{"formula": "SrAg2GaSn", "sg": "Imm2", "xc": "r²SCAN", "Im ε_inter at ħω = 0.5 eV": 29, "Im ε_inter at ħω = 0.75 eV": 21, "Im ε_inter at ħω = 1 eV": 20, "Im ε_inter at ħω = 1.25 eV": 18, "Im ε_inter at ħω = 1.5 eV": 18, "Im ε_inter at ħω = 2 eV": 22}
{"formula": "AgS4SnY", "sg": "Imma", "xc": "r²SCAN shifted to the HSE06 gap", "calculated absorption edge offset above E_g [eV]": 0.23, "direct absorption onset at α = 10 μm⁻¹ [eV]": 2.75, "α at 589 nm (direct transitions only) [per μm]": 6.5, "theoretical maximum power conversion efficiency of a 0.5 μm thick solar cell from direct absorption [%]": 25.1}
{"formula": "Tl2CeO2F2", "sg": "I4/mmm", "xc": "HSE06", "calculated minimum vertical gap between the valence and conduction bands [eV]": 3.75, "calculated fundamental gap including spin–orbit effects [eV]": 3.41, "calculated minimum direct band gap with spin-orbit coupling [eV]": 3.68}
{"formula": "BaYGa2", "sg": "P4/mmm", "xc": "r²SCAN", "main component V_zz of the EFG tensor at Ga [×10²¹ V/m²]": -0.23, "η of the EFG at Ga": 0.00, "magnitude of C_Q(Ga) [MHz]": 0.940, "highest ν_NQR(Ga) [MHz]": 0.470}
{"formula": "Ca2Cu15Zn2", "sg": "R-3m", "xc": "r²SCAN", "Ca-3d N(E_F) per eV per Ca atom": 0.34, "Cu-3d N(E_F) per eV per Cu atom": 0.10, "Zn-3d N(E_F) per eV per Zn atom": 0.007}
{"formula": "Sn2As2Te5", "sg": "P-3m1", "xc": "r²SCAN+rVV10", "B_0 [GPa]": 40}
{"formula": "K2O4SnZn", "sg": "I-4", "xc": "r²SCAN", "main component V_zz of the EFG tensor at Zn [×10²¹ V/m²]": 4.85, "η of the EFG at Zn": 0.00, "magnitude of C_Q(Zn) [MHz]": 14.3, "highest ν_NQR(Zn) [MHz]": 4.29, "main component V_zz of the EFG tensor at Sn [×10²¹ V/m²]": 6.02, "η of the EFG at Sn": 0.00}
{"formula": "Ge5Ru3Y2", "sg": "Ibam", "xc": "r²SCAN", "product of resistivity and electron mean free path along the least favourable axis [×10⁻¹⁶ Ω m²]": 216}
{"formula": "W3Si4", "sg": "I4/mmm", "xc": "r²SCAN", "Im ε_inter at ħω = 0.5 eV": 36, "Im ε_inter at ħω = 0.75 eV": 21, "Im ε_inter at ħω = 1 eV": 17, "Im ε_inter at ħω = 1.25 eV": 20, "Im ε_inter at ħω = 1.5 eV": 20, "Im ε_inter at ħω = 2 eV": 25}
{"formula": "Ta6NbRu2", "sg": "C2/m", "xc": "r²SCAN", "ε_1 at 633 nm": -2.7, "optical dielectric constant (imaginary part, 633 nm)": 30}
{"formula": "SSbSc2", "sg": "Pnma", "xc": "r²SCAN", "G [GPa]": 52.4, "elastic modulus [GPa]": 130, "Poisson coefficient": 0.24, "ρ_calc [g/cc]": 4.58, "B [GPa]": 82.3, "universal anisotropy": 0.25}
{"formula": "AuPt7", "sg": "Fm-3m", "xc": "r²SCAN", "B_0 [GPa]": 256}
{"formula": "Er2Ge5Ru3", "sg": "Ibam", "xc": "r²SCAN", "average volume of erbium atoms by Bader partitioning [Å^3]": 15.6, "average volume of ruthenium atoms by Bader partitioning [Å^3]": 18.9, "average volume of germanium atoms by Bader partitioning [Å^3]": 17.0}
{"formula": "BaPd2Zn3", "sg": "Cmcm", "xc": "r²SCAN", "magnitude of C_Q(Pd) [MHz]": 138, "highest ν_NQR(Pd) [MHz]": 41.0}
{"formula": "S3Sc2Zr", "sg": "P6_3/mmc", "xc": "r²SCAN", "product of resistivity and electron mean free path along the least favourable axis [×10⁻¹⁶ Ω m²]": 39.1}
{"formula": "V2Ni9Cu", "sg": "P4/mmm", "xc": "r²SCAN", "stiffness matrix element C11 [GPa]": 307, "stiffness matrix element C12 [GPa]": 192, "stiffness matrix element C13 [GPa]": 188, "stiffness matrix element C33 [GPa]": 308, "stiffness matrix element C44 [GPa]": 145, "stiffness matrix element C66 [GPa]": 146}
{"formula": "BaTeF", "sg": "C2/m", "xc": "r²SCAN+rVV10", "stiffness matrix element C46 [GPa]": -2.4}
{"formula": "Al2Au3NiZr2", "sg": "P3m1", "xc": "r²SCAN", "G [GPa]": 60.5, "elastic modulus [GPa]": 160, "Poisson coefficient": 0.32, "ρ_calc [g/cc]": 10.5, "B [GPa]": 151, "universal anisotropy": 0.30}
{"formula": "CoCr3Na3S8", "sg": "R-3m", "xc": "HSE06", "calculated VBM–CBM gap [eV]": 0.0}
{"formula": "Cl6NaRb2V", "sg": "Fm-3m", "xc": "r²SCAN+U+rVV10", "μ_0M [T]": 0.090}
{"formula": "CoGaSc3", "sg": "Fmmm", "xc": "r²SCAN", "free-carrier plasma frequency [eV]": 2.10, "r.m.s. Fermi speed [×10⁵ m/s]": 2.07, "figure of merit ρ_0λ [×10⁻¹⁶ Ω m²]": 26.2, "lowest plasma frequency ω_p [eV]": 1.75, "ω_p,max [eV]": 2.62, "ρλ product along the best axis [×10⁻¹⁶ Ω m²]": 18.7}
{"formula": "neodymium oxyselenide", "sg": "P-3m1", "xc": "r²SCAN", "ratio of bulk to shear moduli (K/G)": 1.87, "v_l [km/s]": 5.22, "S-wave velocity V_S [km/s]": 2.91, "mean sound speed [km/s]": 3.24, "Θ_D [K]": 358, "amorphous limit of the lattice thermal conductivity [W/(m·K)]": 0.85}
{"formula": "GaIn2Pt2", "sg": "Immm", "xc": "r²SCAN", "absorption cross section per unit volume of a small sphere in water from 400 to 700 nm [μm²/μm³]": 20, "absorption cross section per unit volume of a small sphere in water from 700 to 1350 nm [μm²/μm³]": 6.7}
{"formula": "Tl5Se2Cl", "sg": "P4/ncc", "xc": "r²SCAN+rVV10", "G [GPa]": 12.6, "elastic modulus [GPa]": 32.6, "Poisson coefficient": 0.29, "ρ_calc [g/cc]": 8.61, "B [GPa]": 25.7, "universal anisotropy": 0.15}